Calculated properties

compound	space group	system	functional	remark	result	experimental value
AlGaIn2Sb3As	#1	-	MACE-MPA-0 (machine-learned potential)	-	shear modulus (Hill average) 21.77 GPa; Young's modulus (Hill average) 56.50 GPa; highest zone-centre vibration of the computed cell 309.1 cm⁻¹; energy of mixing from In3AlSb3As and Ga3AlSb3As in the Cm structure 1.454 meV/atom; Poisson's ratio (Hill average) 0.298; Vickers hardness (empirical estimate) 3.287 GPa	-
PtMo2S6	#12	on the lattice of Sn2PtS6	rVV10	-	lowest optical phonon at the zone centre (negative if imaginary) 76.89 cm⁻¹	-
AgMoHf2	#225	-	sX-LDA	-	density of states within about 0.2 eV of the Fermi level 0.618 states/eV per atom; mean Fermi velocity 4.679 10⁵ m/s	-
TlRbCs2Cl4	#139	-2% uniaxial strain along [001]	PET-OMAD-S (machine-learned potential)	-	lowest optical phonon at the zone centre (negative if imaginary) -58.53 cm⁻¹	-
rhombohedral LaAlO3	R-3c	-	SevenNet-0 (machine-learned potential)	-	formation energy -3.34 eV per atom	formation enthalpy -1801.6 kJ/mol (perovskite, 298 K)
LaPt3B	P4mm	-	DFT-LDA	-	formation energy -0.90 eV per atom	-
InNaSiO4	#82	-	SevenNet-l3i5+D3(BJ) (machine-learned potential)	-	elastic constant C44 27.54 GPa; Poisson's ratio (Hill average) 0.330; longitudinal speed of sound in a polycrystal 4.494 km/s; transverse speed of sound in a polycrystal 2.266 km/s; elastic Debye temperature 305.3 K	-
C54 TiGe2	-	+1% biaxial strain in the (001) plane	PET-MAD-S 1.6 (machine-learned potential)	without LO-TO splitting	highest zone-center phonon 310 cm⁻¹	-